First-principles data

[DFT (LDA)] ordered YRh2Al0.5Ga1.5 in No. 38 (remark: doubtful: it includes the strain energy of another functional's geometry): energy of mixing from YRh2Ga2 and YRh2Al2 in the I4/mmm structure = -5.616 meV/atom